Computed values

compound, space group, functional, formation energy [eV per atom]
V2PdGa, No. 123, r2SCAN, -0.36
CaRhAuSi2, I-4m2, r2SCAN, -0.69
CeRhGe, Pnma, r2SCAN, -0.96
K8PbTe6, No. 121, r2SCAN+rVV10, -1.09
ScFeRu2C, No. 123, r2SCAN, -0.26
NaPuWMoO8, I-4, r2SCAN+U, -2.53
Na3(CO3)F, No. 167, r2SCAN, -2.14
GdCoSnH2, P63/mmc, r2SCAN, -0.42
Sr3PdGa3, No. 12, r2SCAN, -0.55
C5H6Br2N2, No. 64, r2SCAN+rVV10, -0.15
Pt2Ag3Au3, No. 47, r2SCAN, -0.03
La2Zn3Sn3, No. 47, r2SCAN, -0.41